DFT results

Al31Ge16SbS16 (#3) was studied in r²SCANh, where its magnetic moment equals 0.00 μB per atom. Within PBEsol, VNb2C2 (#12) is found to have a mean atomic volume of 12.0 A^3/atom.